Simulation summary

mBJ gives tetragonal Rb$_2$SnH$_5$F [I4mm, no. 107] ([100] axis strained uniaxially by +2.25%) an optical transition energy (median) of 10.50 eV.

vdW-DF-cx gives monoclinic InSnS$_3$ [C2/m, no. 12] a hole eff. mass (directional harmonic avg.) of 0.704 m₀.